{"formula": "bare W(110) versus amorphous Si3N4 with 4.3 NH2 and 4.3 NH per nm²", "case": "initial uptake of bis(tert-butylimido)bis(dimethylamido)molybdenum after the inhibitor butanal (100 Pa; a layer with a one-molecule gap in each cell wherever it stays), at 10 Pa precursor", "xc": "transition-state theory on r²SCAN+rVV10 (no better than guessing on published processes)", "remark": "this method missed its lab check on sticking probabilities; first steps on ideal surfaces, not a film's selectivity; one patch of a glass that a learned potential made; the limits are for a further step that takes 1 s or no time; the slab has a lower form; this approach missed its lab check on selectivity; uptake on W(110) is rough", "lower bound on log10 of the ratio of uptake rates, W(110) to Si3N4, at 350 °C": -11.9, "upper limit of log10(R_W(110)/R_Si3N4) for uptake at 350 °C": -10.4}
{"formula": "alpha-quartz SiO2", "case": "B at an interstitial site, most favourable atomic arrangement for each defect charge", "xc": "DD-r²SCAN", "remark": "a doubtful state; not checked against measurements", "transition level ε(+1/+3) measured from the VBM [eV]": 4.37, "pressure coefficient of ε(+3/+1) − EV [meV/GPa]": 95, "pressure coefficient of the depth of the (+3/+1) charge transition level below the conduction band edge [meV/GPa]": 34}
{"formula": "dissociation of adsorbed WOF4 into WF4* and O* on Si-terminated t-WSi2(112) (tetragonal)", "xc": "harmonic transition-state theory on rev-vdW-DF2", "remark": "this method missed its lab check on barriers; the surface itself rearranges; a lower path, on which other bonds change too, may exist; only an estimate, as no saddle converged", "log10 of the reverse rate constant in s⁻¹ at 300 °C, per site at unit coverages": -4.4}
{"formula": "Ge(100)-(2×1), with one H on each dimer atom", "case": "etch step (*Ge)GeF3 + HCl(g) → *GeH + GeClF3(g) (HCl breaking the last Ge-Ge back bond; once the site has reacted with 2 HF), 1.28 nm² cell", "xc": "r²SCAN+rVV10", "remark": "not checked against measurements; may include the relief of strain in an etched pit; other bonds change too", "reaction energy from separated reactants to separated products [eV]": 1.46, "reaction energy ΔEr (free reactants to adsorbed products, desorption excluded) [eV]": 1.03}
{"formula": "Si–Ge bond oxidation by aqueous HO2⁻ in the Si(OSiH3)3-GeH3 cluster model of native-oxide-covered SiGe", "case": "extra explicit H2O: 3, etchant: 1 mol/L, reaction type: multistep oxidation", "xc": "PBE0-D3(BJ)/SMD//B3LYP-D4", "remark": "this method missed its lab check; no saddle was found, so a constrained structure stands in for it", "activation free energy from the separated reactants to the first transition state (Si–O bond formation) at 25 °C [kJ/mol]": 37.0}
{"formula": "amorphous LaAlO3", "case": "reaction La-O + NH3 → La-NH2 + H-O of one molecule with one La-O bond, at one 2.59 Å bond picked as typical, with the attacked La bonded to 7 O, and the leaving O to 1 Al and 3 La at angles of 92°, 99° and 102° to the bond, with the molecule beside it, before it reacts", "xc": "r²SCAN+rVV10", "remark": "a learned potential made the glass; other bonds change too", "net atomic charge on the attacked La (Bader) [e]": 2.18, "q_Bader(leaving O) [e]": -1.50, "QTAIM charge of the molecule's N atom [e]": -1.38, "Bader charge on the transferred H atom [e]": 0.40}
{"formula": "the aqueous cleavage of the Si-N bond of Si(NH2)2F-NHSiH3 (a cluster model of silicon nitride) by HF", "case": "2 further explicit waters, etchant at 1 mol/L, associative path", "xc": "ωB97M-V/SMD//B3LYP-D4", "remark": "this method missed its lab check", "third-intermediate (adduct) electronic energy relative to the reactants at infinite separation [kJ/mol]": -112.9, "TS4 electronic energy for the H-transfer step referenced to the reactants at infinite separation [kJ/mol]": -106.7, "electronic energy ΔE of the fourth reaction intermediate (adduct) referenced to infinitely separated reactants [kJ/mol]": -127.7, "Eel(product complex) − Eel(separated reactants) [kJ/mol]": -188.1}
{"formula": "gas-phase dissociation MoOCl(OtBu) → MoOCl + OtBu", "xc": "r²SCAN-D4//ωB97X-D3(BJ)", "remark": "not checked against measurements", "BDE(0 K) [eV]": 4.18}
{"formula": "InGaZnO4 with an amorphous structure", "case": "O atom (bonded to 2 In, 1 Ga and 1 Zn; 3.95 Å from the defect) at interstitial H (charge -1; as a hydroxyl; nearest metals Ga at 2.6 Å, Zn at 2.6 Å, Zn at 2.8 Å, In at 2.9 Å and In at 3.1 Å)", "xc": "HSE06 on r²SCAN geometries", "remark": "such values missed their lab check; a learned potential made the glass; metals trap two of the electrons, and in HSE06 such forms are almost never as stable as charge +1", "NQCC C_Q for ¹⁷O [MHz]": 4.47}
{"formula": "4H-SiC", "case": "Si-site As, 2a site, CN = 4 (C), d_avg = 1.88 Å", "xc": "r²SCAN with HSE06 band edges", "remark": "this method missed its lab check", "maximum stable charge state, q_max [e]": 1, "lowest thermodynamically stable charge state [e]": 0.00}
{"formula": "gas-phase reaction Si(vinyl)F3 → SiHF3 + C2H2", "xc": "ωB97M(2)//PBE0-D3(BJ)", "remark": "not checked against measurements", "molar enthalpy of reaction, Δ_rH_m, at 298 K [kJ/mol]": 183.9}
{"formula": "EtSH adsorbed on amorphous Si3N4 with 4.3 NH2 and 4.3 NH per nm²", "case": "molecular adsorbate, areal density 0.86 nm⁻²", "xc": "ωB97M-V//r²SCAN+rVV10", "remark": "not checked against measurements; one small patch, and a learned potential made the glass; the surface is metastable, as it has a lower form", "adsorption energy, negative when adsorption is favourable [eV]": -0.65}